Computed values

When the (10-1) surface of Hg12Cd11AuO24 [C2/m] is calculated with DFT-r2SCAN, the work function φ is 4.20 eV. When the Ni2SnP(3 0 1) surface [Pnma, no. 62] (non-spin-polarized) is calculated with DFT-r2SCAN, the work function φ is 4.72 eV. When the (100) surface of Ca2Ir [I4/mcm] is calculated with DFT-r2SCAN, the work function φ is 2.54 eV. We ran RPBE on the (001) surface of Re2Al [I4/mmm] and found that its work function φ is 4.02 eV. We ran DFT-r2SCAN on the Nb4GaB(1 0 0) surface [P4/mcc, no. 124] and found that its work function φ is 4.15 eV. We ran DFT-PBEsol on the MgNiIn(0 1 3) surface [Fddd, no. 70] (non-spin-polarized) and found that its work function φ is 3.93 eV. When the SrCa3Pt(0 1 0) surface [Cmmm, no. 65] is calculated with DFT-r2SCAN, the work function φ is 2.56 eV. We ran DFT-r2SCAN on the Hf2MoC3(10-12) surface [P-3m1, no. 164] and found that its work function φ is 3.63 eV.